Calculated properties

| crystal | space group | system | theory | formation energy from the elements [eV atom⁻¹] |
|---|---|---|---|---|
| SrLuF5 | C2/c | - | PBE | -3.98 |
| Pt5SiSb | P4/mmm | - | r²SCAN | -0.44 |
| intermetallic CaAu | Pm-3m | spin-restricted | r²SCAN | -0.81 |
| K2NiMnF6 (potassium nickel manganese fluoride) | I4/mmm | - | r²SCAN+U | -2.86 |
| ordered Ba0.5Ca0.5Cl2 | C2/c | - | r²SCAN+rVV10 | -2.89 |
| YSr2PO6 | Fm-3m | - | r²SCAN | -3.08 |
| Nd2SnS5 | Pbam | - | PBE | -1.44 |
| MoBa3B2O9 | P1 | - | PBE | -2.63 |